First-principles data

compound & symmetry & theory & energy of mixing from MgO and ZnO in the Fm-3m structure [meV/atom] \\
\hline
Zn3MgO4 & No. 221 & LDA & -10.46 \\
ZnMgO2 & No. 123 & r²SCAN & -4.591 \\